DFT results

L12 Pt3In (Pm-3m), Cu substituting for In, 1 in 8 by r²SCAN+SOC (remark: doubtful: it includes the strain energy of another functional's geometry) → substitutional energy 1.6 eV
intermetallic LaSc<sub>2</sub>Zn (P4/mmm, #123), Lu<sub>Sc</sub> center, substitution level 1/16 by r2SCAN meta-GGA → substitutional energy 0.0 eV